When CdGa2S4 (space group I-4) (on the lattice of ZnGa2S4) is calculated with r2SCAN, the mean distance to the nearest neighbour is 2.292 Å and the mean distance from the Cd site to its 4 nearest neighbours is 2.486 Å.